Calculated properties

compound; space group; system; functional; remark; result
amorphous SiO₂ with 4.1 OH/nm²; -; "reaction O-H* + Ru(tmm)(CO)3 → O-Ru(CO)3(tmm·H)* (Ru(tmm)(CO)3 = tricarbonyl(trimethylenemethane)ruthenium) at a full inhibitor layer of butyl(dimethylamino)dimethylsilane (bound by SiMe2(nBu)(NMe2) + H* → SiC6H15* + C2H7N; 2.1 per nm²), less one molecule per cell,, simulation cell cross-section 1.45 nm²"; r2SCAN+rVV10; "not checked against measurements; one patch of a glass that a learned potential made; the slab has a lower form"; energy change of reaction from isolated reactants to adsorbed products -0.64 eV
(Sc, F)-codoped Pbcn ZrO₂ with 12.5% of the cations replaced by Sc and 6.25% of the anions by F; -; unstressed, disorder represented by a single Zr₂₈Sc₄O₆₀F₄ quasirandom cell; DFT-PBEsol; not checked against measurements; calculated E_gap (counting any defect levels) 4.40 eV
Si; P63/mmc; slip by 1/3[1-100] on (0001), in the glide set; HSE06 on r2SCAN geometries; not checked against measurements; "unstable SFE with out-of-plane relaxation only 1986 mJ/m²; generalised stacking fault energy at complete slip, with relaxation restricted to the normal direction -42.6 mJ/m²"
a free-standing (001) film of 5 cation layers cut from monoclinic (P21/c) HfO2; -; bare; r2SCAN+rVV10; "not checked against measurements; the k-mesh can miss a band edge"; E_vac − E_CBM(bulk) averaged over both faces 3.23 eV
wurtzite BeO; P63mc; S on O's site; r2SCAN with HSE06 band edges; a further charge may be stable; lowest value of q among the stable charge states -2 e
an adlayer of BH on Co(0001); -; 0.85 nm² cell; rev-vdW-DF2; lies above a mixture of thinner and denser layers in rev-vdW-DF2; "work function at a coverage of 9.4 per nm² 5.34 eV; mean Bader charge per adsorbate at 9.4 per nm² -0.05 e; work function at a coverage of 16.5 per nm² 5.56 eV; mean Bader charge per adsorbate at 16.5 per nm² 0.10 e"
layer of atomically adsorbed nitrogen on the (110) face of tetragonal MoSi₂ terminated by molybdenum and silicon; -; cell cross-section 1.25 nm^2; RPBE//rev-vdW-DF2; "not checked against measurements; the surface itself rearranges"; "average formation energy per adsorbate with respect to N₂ gas, 5.6 adsorbates/nm² -0.27 eV; average formation energy per adsorbate with respect to N₂ gas, 8.0 adsorbates/nm² -0.09 eV"
ZnInGaO4; R3m; Ti on Zn's site, ordered model, charge +2, no free-carrier scattering, 1e20 defects/cm³; HSE06 (partly with r2SCAN force constants) + T-matrix and Boltzmann transport; "the same calculation in r2SCAN missed its lab check on dopants that give free carriers; the defect's scattering is probably a little low; the real, disordered material conducts heat much less well"; "in-plane (⊥ c) lattice thermal conductivity at 300 K 23.9 W/(m K); κph(300 K) along c 17.0 W/(m K)"
polar orthorhombic (Pca21) HfO2 with Ba on 3.12% of the cation sites and compensating vacancies on 1.56% of the O sites; -; (111) film at +1% biaxial strain, one quasi-random Hf31BaO63 cell, uniform polarization reversal with the polar and spacer layers swapping roles; DFT (LDA); not checked against measurements; "E_reversed − E_initial (dopants fixed in place) 25.5 meV per formula unit; Psp (half the switching charge along c) 50.8 μC/cm²"
wurtzite AlN with Ca on 16.7% of the cation sites and V on 8.33% of the cation sites; -; stress-free, one quasi-random Al36Ca8V4N48 cell; DFT-r2SCAN; the same calculation in r2SCAN+rVV10 missed its lab check; squared thickness-mode coupling factor k_t² 6.6 %
pyrrole adsorbed on bare Mo(110); -; coverage 0.89 per nm², intact; vdW-DF2; the same calculation in r2SCAN+rVV10 missed its lab check; adsorption energy E_ads (negative = exothermic) -0.89 eV
baddeleyite (ZrO₂); -; substitutional F impurity at the O site paired with a substitutional N impurity at the O site (F(O)–N(O)), lowest formation energy configuration for each q; DFT-HSE06; "the pair may not be bound; the supercell may bias an open shell's anisotropy; not checked against measurements"; "formation energy change ΔE_form at the VBM for defect charge +3 and a -1.5% hydrostatic change in cell volume 80 meV; formation energy change ΔE_form at the VBM for defect charge +3 and a +1.5% hydrostatic change in cell volume -109 meV; formation energy at -2% (001) biaxial strain relative to the unstrained crystal, charge state +3, Fermi level at the valence band maximum -156 meV; formation energy at +2% (001) biaxial strain relative to the unstrained crystal, charge state +3, Fermi level at the valence band maximum -95 meV; formation energy relative to the unstrained crystal at -1% strain under [100] uniaxial stress, charge +3, Fermi energy at the valence band edge -33 meV; formation energy relative to the unstrained crystal at +1% strain under [100] uniaxial stress, charge +3, Fermi energy at the valence band edge 26 meV"
wurtzite Al₀.₆₇Sc₀.₃₃N in which Ca replaces 18.8% of the cations and 6.25% of the N sites are left vacant for charge compensation; -; unstressed, disorder represented by a single Al₂₃Sc₁₆Ca₉N₄₅ quasirandom cell; r2SCAN+rVV10; -; "CN_eff(Al) 3.8; average bond length lav of Al 1.909 angstrom; CN_eff(Sc) 4.1; average bond length lav of Sc 2.115 angstrom; CN_eff(Ca) 3.8; average bond length lav of Ca 2.326 angstrom"
[Al(N(CH₃)₂)2(acac)](ad) → [Al(N(CH₃)₂)(acac)](ad) + N(CH₃)₂(ad) on RhAl(110) (Al/Rh termination); -; acac: acetylacetonate; harmonic transition-state theory on optB88-vdW//rev-vdW-DF2; the same calculation in rev-vdW-DF2 missed its lab check on barriers; "lg(k_fwd/s⁻¹) at 200 °C 12.1; lg(k_fwd/s⁻¹) at 300 °C 12.5; lg(k_fwd/s⁻¹) at 400 °C 12.9; log₁₀(k_−1/s⁻¹), reverse step, per site with θ = 1 for each reacting adsorbate, T = 300 °C 6.6; log₁₀ of the surface reaction probability per collision from the gas phase at 300 °C 0.0"
3C polytype of SiC (F-43m) with bismuth substituting for 6.25% of the carbon at a dopant density of 3.0×10²¹ cm⁻³; -; periodically repeated neutral dopants, lattice constants fixed at the undoped r2SCAN values, no SOC; TASK on r2SCAN geometries; "not checked against measurements; the valence band edge is ill-defined"; "change in energy with doping of the lowest level arising from valence band edge splitting -0.753 eV; spectral weight of the lowest VBM-derived level 48 %; ΔE on doping of the 2nd-lowest split VBM level 0.917 eV; spectral weight of the second-lowest sublevel of the split valence band edge 46 %"
dissociative electron attachment to gas-phase CH₂=CHCN forming CHCHCN⁻ + H; -; parent molecule: acrylonitrile; r2SCAN-D4//ωB97X-D3(BJ); not checked against measurements; thermodynamic energy threshold E_thr at 0 K 2.87 eV